First-principles data

[HSE06 hybrid DFT] Cs4IrS4 (C2/m) (remark: not the ground state): magnetic moment = 0.33 μB/atom
[DFT (PBEsol)] L12 Ni₃In, (311) surface plane, 6.7-Å-thick slab: magnetic moment = 0.19 μB/atom
[vdW-DF-cx] Cr5 Ni1 S8 (P1̄), (100) surface plane, 10.1-Å-thick slab (remark: not the ground state): magnetic moment = 0.46 μB/atom
[DFT (PBEsol)] Cl6 Hg1 Mn1 Rb2 (Fm3̄m), (100) surface plane, 14.4-Å-thick slab (remark: not the ground state): magnetic moment = 0.50 μB/atom
[optB86b-vdW+SOC] Ru1 Ta1, (010)-oriented film, about 10 Å thick, with cobalt in place of the outermost ruthenium: magnetic moment = 0.19 μB/atom
[OFR2] Ba1 Co3 O5 Sr1 (Imm2): magnetic moment = 0.69 μB/atom
[r2SCAN meta-GGA] As1 Co1 Sc2 (Amm2), (010) surface plane, 10.7-Å-thick slab: magnetic moment = 0.14 μB/atom
[BEEF-vdW] F8 Fe2 Mn1 (I4̄2m) (remark: not the ground state; doubtful: the result may owe much to the strain of another method's geometry): magnetic moment = 1.35 μB/atom
[DFT (PBEsol)] Co1 Ga1 Ru1 V1 (F4̄3m), (110) surface plane, 8.2-Å-thick slab: magnetic moment = 0.00 μB/atom
[PBEsol+SOC] Am1 P1 (Fm3̄m): magnetic moment = 2.80 μB/atom
[LDA+U] Cs2CuMnI6 (I4/mmm): magnetic moment = 0.40 μB/atom
[r2SCAN meta-GGA] Co2PdNi6 (C2/m), (001) surface, 14.2 Å film: magnetic moment = 0.95 μB/atom
[HSE12s] Co1 Mn2 Zn1, (110)-oriented film, about 8 Å thick, with mercury in place of the outermost zinc: magnetic moment = 2.52 μB/atom
[r2SCAN meta-GGA] F6 Na1 Rh1 (Fm3̄m), (001) surface plane, 12.5-Å-thick slab: magnetic moment = 0.25 μB/atom
[DFT-LDA] Fe3As (Pm-3m), (111) surface, 8.3 Å film: magnetic moment = 1.27 μB/atom
[DFT-LDA] TaCo2Ni (I-4m2), (100) surface, 9.0 Å film: magnetic moment = 0.28 μB/atom
[HISS] L12 CrPt3 (Pm-3m), (311) surface, 5.8 Å film: magnetic moment = 0.88 μB/atom
[EV93] KUF6 (R-3), (11-20) surface, 7.7 Å film: magnetic moment = 0.12 μB/atom
[HSE06 hybrid DFT] Co1 Ni3 Pt2 (Cm), (010) surface plane, 7.9-Å-thick slab: magnetic moment = 0.96 μB/atom
[DFT (PBEsol)] Al1 Ge1 Mn1 (Pnma), (100) surface plane, 12.4-Å-thick slab: magnetic moment = 0.21 μB/atom
[r2SCAN+rVV10] Co1 In2 Sc3 (P4/mmm), (110) surface plane, 4.5-Å-thick slab: magnetic moment = 0.01 μB/atom
[HSE06 hybrid DFT] Br1 O1 Sm1 (P4/nmm): magnetic moment = 1.67 μB/atom
[DFT (PBEsol)] Ir1 Ni1 Sb2 Sr1, (100)-oriented film, around 11 Å in thickness, indices relative to the ordered structure's axes, outermost Ir exchanged for Co: magnetic moment = 0.06 μB/atom
[DFT-LDA] Co8 Rh1 Ti3 (P2/m): magnetic moment = 0.14 μB/atom